Simulation summary

Compound	Space group	System	Method	Remark	ΔEf [eV]
TaNb4VC3	P3m1	neutral Ta-on-V antisite, 36-atom cell, from the pure elements	hybrid DFT (HSE06)	doubtful: it includes the strain energy of another functional's geometry	-0.54
TaV5Rh2	P-4m2	neutral Rh-on-V antisite (site 1 of 2), 32-atom cell, from the pure elements	r2SCAN+SOC	-	-0.17
hexagonal Zr2AuC	P63/mmc, no. 194	V(Zr) (q = 0) defect, 32-atom cell, from the pure elements	OFR2	doubtful: it includes the strain energy of another functional's geometry	4.34
tetragonal Cs2SnCl4Br2	I4/mmm, no. 139	Cs(i) (q = 0) defect, 36-atom cell, from the pure elements	r2SCAN+D3(BJ)	doubtful: it includes the strain energy of another functional's geometry	-0.73